Simulation summary

[harmonic transition-state theory on RPBE//rev-vdW-DF2] the reaction CH3OH* → CH3O* + H* on Ir(111) precovered with 3.1 acac per nm², 1.61 nm² cell, acac: acetylacetonate (remark: the layer has a lower arrangement that the search missed; the layer rearranges into a higher form than its reference, and a lower one may exist; the search may have missed a lower arrangement of the layer): log10(kf/s⁻¹) at 200 °C = -1.5, log10(kf/s⁻¹) at 300 °C = 0.7, log10(kf/s⁻¹) at 400 °C = 2.3, base-10 logarithm of the reaction probability per incident gas molecule at 300 °C, if not blocked by the layer = -16.1
[harmonic transition-state theory on r2SCAN+rVV10//rev-vdW-DF2] Cl loss from RuCl4* to give RuCl3* and Cl* on the Al-terminated (100) facet of RuAl already carrying 16.7 H adatoms per nm², lateral cell area: 1.07 nm² (remark: the same calculation in rev-vdW-DF2 missed its lab check on clean surfaces' barriers; the layer rearranges into a higher form than its reference, and a lower one may exist; it may split as it lands; may be too fast, as any rise to the separated fragments isn't counted; may be bound too weakly, as this method favours another spin): log10(kf/s⁻¹) at 200 °C = 2.9, log10(kf/s⁻¹) at 300 °C = 4.7, log10(kf/s⁻¹) at 400 °C = 5.9
[harmonic transition-state theory on RPBE//rev-vdW-DF2] AlH(CH3)I* → Al(CH3)I* + H* on Al/Cu-terminated θ-CuAl2(101): log10(kf/s⁻¹) at 200 °C = 11.4, log10(kf/s⁻¹) at 300 °C = 11.8, log10(kf/s⁻¹) at 400 °C = 12.0, 300 °C reverse rate constant per site at unit coverages, log10(k/s⁻¹) = 9.9, log10 of the reactive sticking coefficient at 300 °C = 0.0
[harmonic transition-state theory on optB88-vdW//rev-vdW-DF2] reaction Ru(C2H5)Cp(CO)2* → Ru(cyclo[CCHCHCHCH])(C2H5)(CO)2* + H* on Ru(0001) precovered with 10.1 O per nm², lateral cell area: 1.59 nm² (remark: the same calculation in rev-vdW-DF2 missed its lab check on clean surfaces' barriers; may be too fast, as any rise to the separated fragments isn't counted): log10(kf/s⁻¹) at 200 °C = 4.3
[harmonic transition-state theory on r2SCAN+rVV10//rev-vdW-DF2] bond scission of adsorbed Ni(CO)3 that gives Ni(CO)2* and CO* on the Al-terminated (10-11) surface of Ni2Al3 (remark: the same calculation in rev-vdW-DF2 missed its lab check on barriers; a bond is so stretched that an adsorbate may be little more than its pieces): log10(kf/s⁻¹) at 200 °C = 9.4, log10(kf/s⁻¹) at 300 °C = 10.0, log10(kf/s⁻¹) at 400 °C = 10.5
[harmonic transition-state theory on RPBE//rev-vdW-DF2] dissociation of SiH2Cl2* into SiH2Cl* and Cl* on the Si-terminated NiSi2(111) surface precovered with 15.6 Si atoms/nm², lateral cell area: 1.15 nm² (remark: the reactant is unbound in this method, so this means little): log10(kf/s⁻¹) at 200 °C = 3.3, log10(kf/s⁻¹) at 300 °C = 4.8, log10(kf/s⁻¹) at 400 °C = 5.9
[harmonic transition-state theory on optB88-vdW//rev-vdW-DF2] *CHC(CF3)O + *O → *CC(CF3)O + *OH on Rh(100) (remark: the same calculation in rev-vdW-DF2 missed its lab check on barriers): log10 of the forward rate constant in s⁻¹ at 200 °C, per site at unit coverages = 4.1, log10 of the forward rate constant in s⁻¹ at 300 °C, per site at unit coverages = 5.6, log10 of the forward rate constant in s⁻¹ at 400 °C, per site at unit coverages = 6.6, 300 °C reverse rate constant per site at unit coverages, log10(k/s⁻¹) = 7.4
[harmonic transition-state theory on RPBE//rev-vdW-DF2] surface reaction CoH(PF3)4(ads) → CoH(PF3)3(ads) + PF3(ads) on Co/Si-terminated CoSi(100) with preadsorbed Si at a coverage of 14.1 nm⁻², lateral cell area: 1.56 nm² (remark: may be too fast, as any rise to the separated fragments isn't counted; the reactant is unbound in this method, so this means little): log10(kf/s⁻¹) at 200 °C = -8.0, log10(kf/s⁻¹) at 300 °C = -4.6, log10(kf/s⁻¹) at 400 °C = -2.2
[harmonic transition-state theory on optB88-vdW//rev-vdW-DF2] reaction Al(iPr-amd)I* → AlI* + iPr-amd* on Al-terminated NiAl(100), iPr-amd: N,N'-diisopropylacetamidinate (remark: the same calculation in rev-vdW-DF2 missed its lab check on barriers; DFT didn't follow the whole path): log10(kf/s⁻¹) at 200 °C = 2.9, log10(kf/s⁻¹) at 300 °C = 4.7, log10(kf/s⁻¹) at 400 °C = 5.9, 300 °C reverse rate constant per site at unit coverages, log10(k/s⁻¹) = 0.2
[harmonic transition-state theory on rev-vdW-DF2] reaction SiH3Cl* → SiH3* + Cl* on Si-terminated PtSi(011) (axes b < a < c) precovered with 3.8 CH3 per nm², lateral cell area: 1.58 nm² (remark: this method missed its lab check on clean surfaces' barriers): log10(kf/s⁻¹) at 200 °C = 6.6, log10(kf/s⁻¹) at 300 °C = 7.5, log10(kf/s⁻¹) at 400 °C = 8.1, 300 °C reverse rate constant per site at unit coverages, log10(k/s⁻¹) = -4.1, base-10 logarithm of the reaction probability per incident gas molecule at 300 °C, if not blocked by the layer = -4.7
[harmonic transition-state theory on RPBE//rev-vdW-DF2] SiI2* → SiI* + I* on Si-terminated HfSi(210) (b < c < a): log10(kf/s⁻¹) at 200 °C = 10.3, log10(kf/s⁻¹) at 300 °C = 10.7, log10(kf/s⁻¹) at 400 °C = 11.0, 300 °C reverse rate constant per site at unit coverages, log10(k/s⁻¹) = 9.8, log10 of the reactive sticking coefficient at 300 °C = 0.0
[harmonic transition-state theory on optB88-vdW//rev-vdW-DF2] reaction Sc(Me-amd)Cp2* → Sc(Me-amd)(Cp)* + (Cp)* on Al/Sc-terminated Al3Sc(111), Me-amd: N,N'-dimethylacetamidinate (remark: the same calculation in rev-vdW-DF2 missed its lab check on barriers; no saddle, as the path falls straight to the products): log10(kf/s⁻¹) at 200 °C = 9.7, log10(kf/s⁻¹) at 300 °C = 9.9, log10(kf/s⁻¹) at 400 °C = 10.0, 300 °C reverse rate constant per site at unit coverages, log10(k/s⁻¹) = 0.1, log10 of the reactive sticking coefficient at 300 °C = 0.0
[harmonic transition-state theory on RPBE//rev-vdW-DF2] reaction Ni(dmap)2* → Ni(CH3N(CH3)CH2C(CH3)O)(dmap)* + H* on Ni/Si-terminated NiSi(111) precovered with 7.8 Ni per nm², 1.54 nm² cell, dmap: 1-dimethylamino-2-propoxide (remark: the barrier may be too high, as the path starts above the reactants' lowest state; may be too fast, as any rise to the separated fragments isn't counted): log10(kf/s⁻¹) at 200 °C = 0.1, log10(kf/s⁻¹) at 300 °C = 2.3, log10(kf/s⁻¹) at 400 °C = 4.0, log10 of the reactive sticking coefficient at 300 °C = -8.2
[harmonic transition-state theory on rev-vdW-DF2] Mo(PF3)6* → Mo(PF3)5* + PF3* on Mo(110) precovered with 4.6 N atoms/nm², lateral cell area: 1.75 nm² (remark: this method missed its lab check on clean surfaces' barriers; the layer rearranges into a higher form than its reference, and a lower one may exist; the search may have missed a lower arrangement of the layer; only an estimate, as no saddle converged): log10(kf/s⁻¹) at 200 °C = -9.4, log10(kf/s⁻¹) at 300 °C = -5.5, log10(kf/s⁻¹) at 400 °C = -2.8, base-10 logarithm of the reaction probability per incident gas molecule at 300 °C, if not blocked by the layer = -18.9
[harmonic transition-state theory on r2SCAN+rVV10//rev-vdW-DF2] the reaction AlH3I* → AlH3* + I* on Al-terminated D023-ZrAl3(110) (remark: the same calculation in rev-vdW-DF2 missed its lab check on barriers): log10(kf/s⁻¹) at 200 °C = 11.5, log10(kf/s⁻¹) at 300 °C = 11.6, log10(kf/s⁻¹) at 400 °C = 11.7, 300 °C reverse rate constant per site at unit coverages, log10(k/s⁻¹) = 8.3
[harmonic transition-state theory on r2SCAN+rVV10//rev-vdW-DF2] the reaction Co(CH3CH(CH2)CH3)(tmeda)Cl* + H* → Co(tmeda)Cl* + CH3CH(CH3)CH3* on Al/Co-terminated CoAl(110), tmeda: tetramethylethylenediamine (remark: the same calculation in rev-vdW-DF2 missed its lab check on barriers; a bond is so stretched that an adsorbate may be little more than its pieces; the energy of spin polarization is rev-vdW-DF2's; the program warned about an electronic state; may be too high, as its change with spin is borrowed; the barrier may be far too high, as the path may not begin at the reactant's lowest pose; the path may not begin at the reactant's pose; the slab's lower magnetic state isn't used): log10 of the forward rate constant in s⁻¹ at 200 °C, per site at unit coverages = 0.1, log10 of the forward rate constant in s⁻¹ at 300 °C, per site at unit coverages = 2.4, log10 of the forward rate constant in s⁻¹ at 400 °C, per site at unit coverages = 4.1
[harmonic transition-state theory on r2SCAN+rVV10//rev-vdW-DF2] reaction Ti(CH3CH(CH3)O)(CH3C(CH3)O)* → Ti(CH3CH(CH3)O)* + CH3C(CH3)O* on Si/Ti-terminated Ti5Si3(0001) (remark: the same calculation in rev-vdW-DF2 missed its lab check on barriers; run without spin, with rev-vdW-DF2's change with spin added; the program warned about an electronic state; the saddle has no imaginary mode on a rigid slab): log10(kf/s⁻¹) at 200 °C = 6.8, log10(kf/s⁻¹) at 300 °C = 7.8, log10(kf/s⁻¹) at 400 °C = 8.5, 300 °C reverse rate constant per site at unit coverages, log10(k/s⁻¹) = 9.5
[harmonic transition-state theory on rev-vdW-DF2] the reaction (CH3)3CN* → CH3C(CH2)(CH3)N* + H* on Si-terminated tetragonal MoSi2(112) precovered with 7.3 N per nm², 1.24 nm² cell (remark: this method missed its lab check on clean surfaces' barriers; the surface itself rearranges; an adsorbed state may be short-lived; the layer has a lower arrangement that the search missed; may include a further rebuilding of the surface): log10(kf/s⁻¹) at 200 °C = -4.6, log10(kf/s⁻¹) at 300 °C = -1.6, log10(kf/s⁻¹) at 400 °C = 0.6
[harmonic transition-state theory on optB88-vdW//rev-vdW-DF2] the reaction Si3H8* → SiH3SiH2* + SiH3* on Si-terminated CoSi2(111) precovered with 1.8 PF3 per nm², 1.12 nm² cell (remark: the same calculation in rev-vdW-DF2 missed its lab check on clean surfaces' barriers): log10(kf/s⁻¹) at 200 °C = 1.2, log10(kf/s⁻¹) at 300 °C = 2.9, log10(kf/s⁻¹) at 400 °C = 4.2, base-10 logarithm of the reaction probability per incident gas molecule at 300 °C, if not blocked by the layer = -7.2
[harmonic transition-state theory on r2SCAN+rVV10//rev-vdW-DF2] N2* -> 2 N* on Si-terminated Mo5Si3(110) (remark: the same calculation in rev-vdW-DF2 missed its lab check on barriers): log10(kf/s⁻¹) at 200 °C = -1.5, log10(kf/s⁻¹) at 300 °C = 0.9, log10(kf/s⁻¹) at 400 °C = 2.6, 300 °C reverse rate constant per site at unit coverages, log10(k/s⁻¹) = -12.2, log10 of the reactive sticking coefficient at 300 °C = -10.6
[harmonic transition-state theory on RPBE//rev-vdW-DF2] AlH(CH3)2* → AlH(CH3)* + CH3* on PF3-precovered (3.0 nm⁻²) Al/Rh-terminated RhAl(110), lateral cell area: 1.01 nm² (remark: the layer rearranges into a higher form than its reference, and a lower one may exist): log10(kf/s⁻¹) at 200 °C = 7.7, log10(kf/s⁻¹) at 300 °C = 8.5, log10(kf/s⁻¹) at 400 °C = 9.2, base-10 logarithm of the reaction probability per incident gas molecule at 300 °C, if not blocked by the layer = -0.9
[harmonic transition-state theory on rev-vdW-DF2] Ti(CH3)Cl3* → TiCl3* + CH3* on silicon-terminated C54-TiSi2(111) with 10.3 preadsorbed Cl/nm², lateral cell area: 1.36 nm² (remark: this method missed its lab check on clean surfaces' barriers; the surface itself rearranges; the layer rearranges into a lower form than its reference; it may split as it lands; the layer has a lower arrangement that the search missed; counts from the reactant's rearranged layer; may include a further rebuilding of the surface; may be too fast, as any rise to the separated fragments isn't counted): log10(kf/s⁻¹) at 200 °C = -2.1, log10(kf/s⁻¹) at 300 °C = 0.4, log10(kf/s⁻¹) at 400 °C = 2.1
[harmonic transition-state theory on rev-vdW-DF2] reaction Al(acac)(CH3)* → Al(acac)* + CH3* on Al/Cu-terminated η2-CuAl(001) (axes b < c < a), acac: acetylacetonate (remark: this method missed its lab check on barriers; the barrier may be too low, as DFT didn't follow the whole path; a much lower path may exist): log10(kf/s⁻¹) at 200 °C = -5.0, log10(kf/s⁻¹) at 300 °C = -1.7, log10(kf/s⁻¹) at 400 °C = 0.6, 300 °C reverse rate constant per site at unit coverages, log10(k/s⁻¹) = 3.4
[harmonic transition-state theory on rev-vdW-DF2] H loss from SiH2Cl2* to give SiHCl2* and H* on the Si-terminated (110) facet of Mo3Si already carrying 8.9 Cl adatoms per nm², lateral cell area: 1.35 nm² (remark: this method missed its lab check on clean surfaces' barriers; it may split as it lands; the barrier may be too low, as DFT didn't follow the whole path): log10(kf/s⁻¹) at 200 °C = -9.3, log10(kf/s⁻¹) at 300 °C = -5.8, log10(kf/s⁻¹) at 400 °C = -3.4